DFT results

## La2Co3Te [R-3m]
r²SCAN results
maximum local magnetic moment: 1.45 μB
spontaneous magnetization: 0.00 T
magnitude of the spin polarisation P at the Fermi energy: 0.0 %
lowest energy among non-FM spin configurations, referenced to FM: -7 meV per magnetic atom

## OsAlPb2O6 [Fm-3m, no. 225]
r2SCAN+rVV10 results
volume: 11.7 A^3/atom

## PbAg2O2 [C2/c, no. 15]
HSE06 results
theoretical energy gap: 2.13 eV

## YTlTe2 [R-3m, no. 166]
r2SCAN+rVV10 results
theoretical energy gap: 0.80 eV

## Li6Cu2ZnO6 [C2/m], kelvin: 600
PBEsol+DMFT on the frontier bands at 600 K, paramagnetic results
theoretical electronic gap of the paramagnetic phase from dynamical mean-field theory applied to the frontier bands: 4.0 eV
single-axis long-lived local moment of the paramagnetic phase with the frontier bands treated in DMFT: 1 μB
single-axis instantaneous local moment (frontier-band DMFT): 1 μB

## U2PS [R-3m]
r²SCAN results
ρ: 9.95 g/cc
E_coh per atom: 5.89 eV per atom
N(EF): 0.65 per eV per atom

## RbSbO3 [P3, no. 143]
r²SCAN results
E_form: -1.71 eV per atom

## K2Se3 [Pnma, no. 62]
r²SCAN results
net magnetic moment μ: 0.00 μB/atom

## LiSiBO4 [P1, no. 1]
r²SCAN results
clamped-ion permittivity ε∞ computed with the r2SCAN functional: 2.61

## V5Sc2O8 [C222, no. 21]
r2SCAN+U results
volume: 10.7 A^3/atom

## VLi2IO7 [P1, no. 1]
r2SCAN+U results
volume: 11.3 A^3/atom

## VNiB2 [Pnma]
PBE results
volume: 8.7 A^3/atom